DFT results

When BiAsO4 (bismuth(III) arsenate) (I41/amd) (constrained to the BiTaO4 lattice) is calculated with HSE06+BSE, the median energy of optical transitions is 5.876 eV.